m-HfO₂, Nᵢ, μ_tot(q = -2) = 1 μB, μ_tot(q = -3) = 0 μB by r2SCAN + one-dimensional multiphonon theory with HSE06 coupling (remark: one charge is never the lowest (negative U); the same atoms are lower as another defect; the carrier changes its orbital on the way; the host also self-traps holes; from an extrapolated curve; other routes probably dominate; such values missed their lab check badly, and real capture can be far faster) -> σp (direct multiphonon, 300 K, q = -3) 6.7e-16 cm²